r2SCAN with a full core hole predicts that an O atom (neighbours Zn at 1.98 Å (which has 5 O), In at 2.08 Å (5 O), In at 2.18 Å (6 O), Zn at 2.38 Å (5 O)) in a-InGaZnO (In:Ga:Zn = 5:1:6) (non-defective cell, melt-quench realization 1, spectrum broadened by 1 eV, photon energies calibrated using the experimental ZnO peak) (remark: not checked against measurements; a learned potential made the glass) has a cross section at the 1st of 3 maxima in the O K-edge NEXAFS spectrum of 1.02 Mb, an O K-edge XANES peak height (absolute cross section, 2nd of 3 peaks) of 0.72 Mb and a maximum cross-section of the 3rd of 3 peaks in the O K-edge absorption spectrum of 0.43 Mb.

transition-state theory with Eckart tunneling on ωB97M-V//ωB97X-D3(BJ) gives the gas-phase formation of Ta(HCOO)Br₄ and HBr from TaBr₅ and HCOOH by protonolysis (remark: this method missed its lab check on rates; overstated, as the saddle lies below the reactants; another path may be far faster) a common logarithm of the high-pressure limiting rate coefficient in cm³ molecule⁻¹ s⁻¹ at 100 °C of -13.1, a common logarithm of the high-pressure limiting rate coefficient in cm³ molecule⁻¹ s⁻¹ at 200 °C of -13.3, a common logarithm of the high-pressure limiting rate coefficient in cm³ molecule⁻¹ s⁻¹ at 300 °C of -13.4 and a common logarithm of the high-pressure limiting rate coefficient in cm³ molecule⁻¹ s⁻¹ at 400 °C of -13.4.

a mean-field microkinetic model on RPBE//rev-vdW-DF2 (worse than guessing on published processes) predicts that Ir-on-Ir(111) thermal ALD with Ir[MeC(NMe)2](CO)₂ and N₂O half-cycles (doses: 10 Pa for 2 s then 100 Pa for 10 s, with 5 s purges, Me-amd: N,N'-dimethylacetamidinate) (remark: this model missed its lab check; the model has no sink for the precursor's carbon, so any that stays limits growth; no growth of Ir, with solid C favoured; that may be false, as this functional puts deposition too far uphill) has a net areal density of Ir atoms added per cycle at 100 °C of 0.00 atoms/nm².

r2SCAN+rVV10 gives a surface N atom (bonded to 2 Si, and to Hf of the adsorbate; 1.5 Å below the adsorbate-free surface's top heavy atom) beside the adsorbed product of the step N-H* + N-Hf(NH2)3* → (N)2Hf(NH2)2* + NH3 (earlier: HfCl4 binds at N-H and loses Cl as HCl, then NH3 replaces the grafted group's Cl with NH2, releasing HCl (three times)) on (0001)-oriented β-Si₃N₄ with surface concentrations of 6.0 × 10¹⁴ NH₂/cm² and 6.0 × 10¹⁴ NH/cm² (θ = 0.67 nm⁻²) (remark: the product may have lower forms) a N-Si bond distance of 1.67 Å and a N(surface)-Hf(adsorbate) bond distance of 2.11 Å.

HSE06 + transition-state theory with a kT/h prefactor gives the silicon dangling-bond defect with one germanium, one oxygen and one silicon neighbor close to the interface of SiO₂ on Si₀.₅Ge₀.₅(001) strained to the silicon lattice constant (0.7 Å into the Si0.5Ge0.5 from interface 2, total charge 0, reaction: Si-H → bare Si + H in a nearby bond) (remark: one path at one site in one model; this method missed its lab check) a log10 of the zero-point-energy-corrected forward reaction frequency in Hz (s⁻¹) at 125 °C of -23.4, a log10 of the zero-point-energy-corrected forward reaction frequency in Hz (s⁻¹) at 400 °C of -8.3, a decadic logarithm of the ZPVE-corrected rate constant of the reverse reaction in s⁻¹ at 125 °C of 3.9 and a decadic logarithm of the ZPVE-corrected rate constant of the reverse reaction in s⁻¹ at 400 °C of 7.8.

LAK ΔSCF on r2SCAN geometries predicts that a Ga atom (with a share of the trapped electrons; neighbours O at 1.86, 1.93 and 1.96 Å; nearest metal In at 2.70 Å; 1.8 Å from the defect) at an O vacancy (charge 0; the missing O was bonded to 3 In and 1 Ga; nearest metals Ga at 1.8 Å, In at 2.0 Å, In at 2.4 Å, In at 2.5 Å and Ga at 3.5 Å) in amorphous In-Ga-Zn oxide (In:Ga:Zn = 2:1:2) (remark: not checked against measurements; a learned potential made the glass) has a Ga 2p binding energy relative to the average for gallium in the defect-free film of -0.25 eV.

RPBE//r2SCAN+rVV10 predicts that the etch step CHF3(g) → CHF2 (on 1 O) + F (on 2 In) (CHF3 breaking its C-F bond) on bixbyite-structured In₂O₃ (111) surface without adsorbates (simulation cell of 1.78 nm²) (remark: not checked against measurements) has an Ea (from the adsorbed state) of 1.72 eV, a barrier height relative to the separated reactants of 1.76 eV, a reverse barrier of 3.00 eV and an overall forward barrier (maximum energy rise between any two states in reaction order) of 1.76 eV.

r²SCAN predicts that interstitial Ti in 4H-SiC (space group P63mc) (in its lowest form at each charge) (remark: not checked against measurements) has a relaxation volume in charge state +2 with the Fermi level at the valence band maximum of 12.9 Å^3, a relaxation volume in charge state +2 with the Fermi level at the conduction band minimum of 13.6 Å^3, a slope of defect formation energy vs. (001) biaxial tensile strain, charge state +2, Fermi level at VBM of -444 meV/% and a formation energy strain slope, uniaxial tension ∥ [100], q = +2, EF − E_VBM = 0 of -178 meV/%.

r²SCAN predicts that a Ga atom (bonded to 4 O; 3.05 Å from the defect) at interstitial H (charge -1; as H on metal; nearest metals Ga at 1.8 Å, In at 2.0 Å, Ga at 2.9 Å, In at 2.9 Å and In at 3.0 Å) in amorphous InGaZnO4 (remark: not checked against measurements; a learned potential made the glass; usually not the lowest form at this charge; without the cell's charged background, about 0.2 eV higher per unit of positive charge; with the core hole its sign may differ) has an initial-state Ga 1s binding energy relative to the average for gallium in the defect-free film of 0.00 eV and an initial-state gallium 1s core-electron binding energy minus that of the same atom without the defect of 0.08 eV.

detailed balance with unit sticking on RPBE//rev-vdW-DF2 predicts that CHCCHCHCCH* on W(110) (remark: the same calculation in rev-vdW-DF2 missed its lab check on binding energies) has a log10(k_des/s⁻¹) at 200 °C of -54.1, a log10(k_des/s⁻¹) at 300 °C of -41.0 and a log10(k_des/s⁻¹) at 400 °C of -31.8.

r2SCAN ΔSCF on r2SCAN+rVV10 geometries predicts that an N atom (in C2H8N, which has no bond to the surface; bonded to 2 H and 2 C; donating 2 H bonds to O) of reacted HNMe2 (turned into C2H8N (with H from the slab, with no bond to the surface)) on TiN(111) with a complete O monolayer at the would-be N positions and 1/3 ML of H bound to O (θ = 1.08 nm⁻²) (remark: its lab check passed, but had no case like this; an idealized termination; other products may be lower) has an initial-state component of the N 1s binding energy shift with respect to the substrate line of 2.96 eV.

optB86b-vdW gives an antiparallel HfSe₂ homobilayer switching from AbC AcB to AbC BaC stacking by interlayer sliding (stacking notation starts at the bottom, capitals mark anions) (remark: not checked against measurements; sensitive to the choice of valence shells) an interlayer binding energy of 21.14 meV/Å^2, a barrier to relative in-plane translation of the layers of 12.99 meV per unit cell, an area-normalised energy barrier to interlayer sliding of 1.079 meV/Å^2 and a maximum lateral force per unit area during interlayer sliding of 253 MPa.

r2SCAN+rVV10 gives the reaction Si-C + HCl → Si-Cl + H-C of one molecule with one Si-C bond in amorphous organosilicate dielectric (SiCOH) with a CH₂ bridge fraction of 0.25 (model composition Si₃₂C₁₆O₄₈H₃₂) (at one 1.9 Å bond picked for a low product, with the attacked Si bonded to 1 O and 3 C, and the leaving C to 2 H and 2 Si at angles of 108°, 109° and 117° to the bond, before the molecule comes) (remark: the glass is a bond-switching model) a Bader atomic charge Q of the attacked silicon centre of 2.91 e and a leaving C Bader charge of -1.39 e.

rev-vdW-DF2 on r2SCAN+rVV10 geometries gives the reaction Hf-O + HCl → Hf-Cl + H-O of one molecule with one Hf-O bond in amorphous HfSiO4 (at one 2.11 Å bond picked as typical, with the attacked Hf bonded to 6 O, and the leaving O to 1 Si and 2 Hf at angles of 92° and 135° to the bond) (remark: the same calculation in r2SCAN+rVV10 missed its lab check on reaction energies; a learned potential made the glass; other bonds change too; the search is unsure in glasses with a metal; the attacked bond doesn't fully break) a net reaction energy E_rxn (reference: molecule in vacuum and empty glass matrix, negative values favorable) of 0.86 eV.

r2SCAN+rVV10 predicts that the reaction Si-CH3 + HF → Si-F + CH4 of one molecule with one Si-CH3 bond in Si₂₂C₂₂O₃₃H₆₆ model of organosilicate glass (SiCOH) with a methyl-to-silicon ratio of 1 (one representative site, d(Si–C) = 1.84 Å, attacked Si bound to 3 O + 1 C, leaving C to 3 H + 1 Si, ∠Si–C–X = 110°, 111°, 112°) (remark: the glass is a bond-switching model) has a ZPE correction to the energy of the reactant complex (relative to the isolated molecule and pristine glass) of 0.07 eV, a zero-point energy correction to the transition-state energy relative to the free gas and the empty glass of -0.02 eV and a ZPE-corrected minus uncorrected reaction energy (relative to the free gas and the empty glass, by-product released to the gas phase) of 0.04 eV.

r2SCAN+rVV10 predicts that an MFM capacitor of tetragonal (P4mm) KNbO₃ (001) with its TiC(001) top and bottom electrodes shorted (16 cation planes thick, ending in NbO2 below and KO above, rock-salt TiC strained to fit the film, abrupt single-domain model) (remark: not checked against measurements; the electrode is strained by up to 8.1%) has an energy asymmetry between the polar states, E(Pup) − E(P_down) of 0.01 J/m^2.

optB88-vdW//r2SCAN+rVV10 gives the reaction O-H* + Ru(C6H6)(chd) → O-Ru(chd)(C6H6·H)* (Ru(C6H6)(chd) = (benzene)(1,3-cyclohexadiene)ruthenium) on amorphous Ta₂O₅ with 4.7 OH/nm² (A = 1.27 nm² per cell) (remark: not checked against measurements; one patch of a glass that a learned potential made; the slab has a lower form) a reaction energy with the products still adsorbed and the surface annealed, referenced to the separated reactants of -0.85 eV.

LC-ωPBE-D3(BJ)/SMD//B3LYP-D4 gives the aqueous cleavage of the Hf-O bond of Hf(OH)3-OTi(OH)3 (a cluster model of doped or mixed HfO2) by H2O2 (keeping its O-O bond) (explicit solvation by 3 further H2O, 1 mol dm⁻³ etchant, mechanism in which the metal first coordinates the new ligand) (remark: this method missed its lab check; includes the metal's uptake of water; the metal may hold too few waters; forms with a further bridge, which can be much lower, were left out) a product-complex free energy at 25 °C, referenced to the free reactants of -18.6 kJ mol⁻¹.

ωB97M-V/SMD//B3LYP-D4 with no outer waters gives [Ni(C₆H₄O₂)₂(H₂O)₂]2- (solvent: water) (octahedral, triplet, ligand bound by 4 phenolic O; ligand, in any protonation state: catecholate) an IAO charge on Ni of 1.35 e, a mean intrinsic atomic orbital charge per catecholate ligand of -1.69 e, a mean IAO fragment charge per aquo ligand of 0.02 e, a charge of the most positive hydrogen atom in the intrinsic atomic orbital basis of 0.424 e and a spin population ρs(Ni) of 1.75.

r2SCAN+rVV10 predicts that a surface Hf atom (bonded to 5 O and N, and to S of the adsorbate; 1.2 Å below the adsorbate-free surface's top heavy atom) beside intact adsorbed EtSH on aminated (001) surface of monoclinic HfO₂ with 3.8 bridging NH₂ and 3.8 bridging OH groups per nm² (θ = 0.95 nm⁻²) (remark: the surface is metastable, as it has a lower form) has a minimum Hf–O bond length of 2.00 Å, a longest Hf–O bond of 2.23 Å, a Hf-N bond distance of 2.21 Å and a Hf(surface)-S(adsorbate) bond distance of 2.98 Å.

r2SCAN+rVV10 gives MoCl5 adsorbed on a full inhibitor layer of aniline (bound by aniline → C6H6N* + ½ H2; 1.9 per nm²), less one molecule per cell, on clean Ru(0001) surface (A = 1.57 nm² per cell) (remark: not checked against measurements) an energy of molecular adsorption, with negative values meaning bound of -6.19 eV.

rev-vdW-DF2 gives the reaction Rh(cyclo[CCHCHCHCH])(C2H4)2* → Rh(C2H4)2* + cyclo[CCHCHCHCH]* on Si-terminated MnP-type RhSi(011) (axes b < a < c) (remark: this method puts whole depositions too far uphill) a reaction energy at infinite separation of the adsorbed species of -0.36 eV.

r2SCAN+rVV10 on rev-vdW-DF2 geometries gives an ordered monolayer of the phosphonic acid C12H24F3O3P (R-PO(OH)2 → RPO3H* + ½ H2, R = 12,12,12-trifluorododecyl) on bare Cu(111) surface (remark: this kind of calculation missed its lab check) a SAM packing density with the lowest energy per adsorbate (3.04 vs 3.64 vs 4.55) of 3.64 molecules/nm².

PBEsol on HSE06 geometries predicts that C on N's site next to interstitial H in Si2N2O (space group Cmc21) (charge -1, spin 1/2, about C1 symmetry, nucleus: H with 1 C at 1.76 Å and 1 Si at 1.80 Å, part of the defect and with the most spin) (remark: this charge is never the stable one) has an isotropic ¹H HFCC a_iso of 533 MHz, a T(¹H) (A∥ = A_iso + 2T) of 11.6 MHz and an atomic spin population (Voronoi partitioning) of 0.349 electrons.